Calculated properties

* trigonal Al₂In₄As₃P₃ in P3m1: r2SCAN density 4.563 g/cm³, mean distance to the nearest neighbour 2.489 Å, lattice constant a 4.135 Å, lattice constant c 20.42 Å, mean distance from the P site to its 4 nearest neighbours 2.519 Å